First-principles data

crystal & space group & case & functional & remark & result & experiment \\
\hline
Cu$_2$S$_4$TiZn & #121 & - & rev-vdW-DF2 & doubtful & hole conductivity effective mass (directional harmonic mean) 2.380 mₑ & - \\
ordered Ge$_{0.125}$Si$_{0.875}$C & #156 & -0.75% uniaxial strain along [0001] & GGA-PBE & - & hole conductivity effective mass (directional harmonic mean) 0.643 mₑ; energy relative to the unstrained structure 0.993 meV per atom; uniaxial stress (tension positive) -3.874 GPa & - \\
cubic perovskite BaO$_3$Zr & - & - & LAK & doubtful & hole conductivity effective mass (directional harmonic mean) 1.320 mₑ & - \\
SrCa3Zn2N4 & Amm2 & +1.5% biaxial strain in the (001) plane & GGA-PBEsol & - & hole conductivity effective mass (directional harmonic mean) 0.761 mₑ; energy relative to the unstrained structure 3.379 meV per atom; ⟨σ$_∥$⟩ (tension positive) 2.247 GPa & - \\
Cu$_2$InO$_4$Sc & #10 & -4.5% uniaxial strain along [100] & GGA-PBEsol & doubtful & hole conductivity effective mass (directional harmonic mean) 1.071 mₑ & - \\
Al$_3$As$_2$P & #156 & on the lattice of Ga3PAs2 & GGA-PBE & - & hole conductivity effective mass (directional harmonic mean) 0.261 mₑ; Voigt–Reuss–Hill shear modulus 42.12 GPa; E$_{VRH}$ 105.4 GPa; elastic modulus C$_{11}$ 134.3 GPa; elastic modulus C$_{12}$ 42.83 GPa & - \\
InGaCdO4 & R3m & +4.5% shear strain between [1-100] and [11-20] & PBE+D3(BJ) & - & hole conductivity effective mass (directional harmonic mean) 0.886 mₑ; energy relative to the unstrained structure 3.269 meV per atom; shear stress 1.768 GPa & - \\
PbSe & - & atomically thin sheet, +2.4% biaxial strain in its plane & r2SCAN meta-GGA & - & hole conductivity effective mass (directional harmonic mean) 0.174 mₑ; energy relative to the unstrained structure 12.08 meV per atom; average in-plane stress σ$_{2D}$ (+ tensile, − compressive) 1.599 N/m & - \\
ordered Ga$_{0.6}$Al$_{0.4}$Sb & #5 & - & GGA-PBE & - & hole conductivity effective mass (directional harmonic mean) 0.057 mₑ & - \\
ordered Hf$_{0.25}$Zr$_{0.75}$O$_2$ & #38 & - & GGA-PBE & doubtful & hole conductivity effective mass (directional harmonic mean) 1.587 mₑ & - \\
ordered Ge$_{0.75}$Si$_{0.25}$O$_2$ & #71 & -1.2% uniaxial strain along [100] & DFT-LDA & - & hole conductivity effective mass (directional harmonic mean) 1.313 mₑ; energy relative to the unstrained structure 1.964 meV per atom; uniaxial stress (tension positive) -6.070 GPa & - \\
La$_2$O$_6$W & #121 & - & GGA-PBE & doubtful & hole conductivity effective mass (directional harmonic mean) 2.304 mₑ & - \\
zinc-blende InP & #216 & - & PBE+SOC & - & hole conductivity effective mass (directional harmonic mean) 0.092 mₑ & hole mass 0.42 m_e (density-of-states) \\
Li2TaNbO6 & R3 & - & GGA-PBE & - & hole conductivity effective mass (directional harmonic mean) 1.899 mₑ & - \\
AlLu$_2$O$_6$Sc & #148 & - & GGA-PBEsol & doubtful & hole conductivity effective mass (directional harmonic mean) 1.082 mₑ & - \\
O$_2$SnZn & #99 & - & DFT-LDA & - & hole conductivity effective mass (directional harmonic mean) 1.049 mₑ & - \\
ordered CuIn$_{0.75}$Ga$_{0.25}$O$_2$ & #10 & - & GGA-PBE & doubtful: the gap is so narrow that the bands may be inverted & hole conductivity effective mass (directional harmonic mean) 1.330 mₑ & - \\
ordered BaZr$_{0.5}$Ti$_{0.5}$O$_3$ & #123 & - & GGA-PBEsol & doubtful & hole conductivity effective mass (directional harmonic mean) 1.269 mₑ & - \\
Al$_6$AsP$_5$ & #21 & - & GGA-PBEsol & - & hole conductivity effective mass (directional harmonic mean) 0.324 mₑ & - \\
AlNbO$_6$Sr$_2$ & #123 & -0.75% uniaxial strain along [100] & GGA-PBEsol & doubtful & hole conductivity effective mass (directional harmonic mean) 1.336 mₑ & - \\
Al$_2$GeO$_7$Si & #8 & - & GGA-PBEsol & doubtful & hole conductivity effective mass (directional harmonic mean) 1.862 mₑ & - \\
moschelite (HgI) & #139 & +1.5% uniaxial strain along [100], other dimensions held & r²SCAN+D3(BJ) & doubtful & hole conductivity effective mass (directional harmonic mean) 0.620 mₑ & - \\
ordered Al$_{0.5}$Ga$_{0.5}$As$_{0.5}$P$_{0.5}$ & #25 & +2.4% biaxial strain in the (010) plane, other dimensions held & r2SCAN meta-GGA & - & hole conductivity effective mass (directional harmonic mean) 0.235 mₑ; energy relative to the unstrained structure 14.88 meV per atom; ⟨σ$_∥$⟩ (tension positive) 4.367 GPa & - \\
Al7As4Sb3 & R3m & - & GGA-PBE & - & hole conductivity effective mass (directional harmonic mean) 0.245 mₑ & - \\
ordered Cs$_{0.5}$Rb$_{0.5}$Cl & #123 & +1% biaxial strain in the (001) plane & RPBE & doubtful & hole conductivity effective mass (directional harmonic mean) 1.800 mₑ & - \\
N$_4$Zr$_3$ & #227 & - & GGA-PBE & doubtful & hole conductivity effective mass (directional harmonic mean) 0.651 mₑ & - \\
ordered AlP$_{0.25}$As$_{0.75}$ & #38 & on the lattice of Ga4PAs3 & DFT-LDA & - & hole conductivity effective mass (directional harmonic mean) 0.263 mₑ & - \\
Ba$_2$O$_6$PbTi & #38 & - & GGA-PBEsol & doubtful & hole conductivity effective mass (directional harmonic mean) 0.899 mₑ & - \\
Li2TiGeO5 & P4/nmm & at 15 GPa & mBJ & doubtful & hole conductivity effective mass (directional harmonic mean) 3.266 mₑ & - \\
BaTeF6 & Fdd2 & -1% uniaxial strain along [010] & r2SCAN meta-GGA & doubtful & hole conductivity effective mass (directional harmonic mean) 4.508 mₑ & - \\
BeGeF4 & Pnma & - & rev-vdW-DF2 & doubtful & hole conductivity effective mass (directional harmonic mean) 3.491 mₑ & - \\
wurtzite AlN & - & +0.5% biaxial strain in the (10-10) plane & MS2 & - & hole conductivity effective mass (directional harmonic mean) 0.645 mₑ & - \\